First-principles data

DFT (PBEsol) gives a (101)-oriented surface of Ca3IrZn2 (Pnma) a surface energy per unit area of 0.54 J m⁻².
r2SCAN meta-GGA predicts that Ir2ZnSi (Fm-3m) has an elastic shear modulus of 71 GPa and a modulus of elasticity in tension of 195 GPa.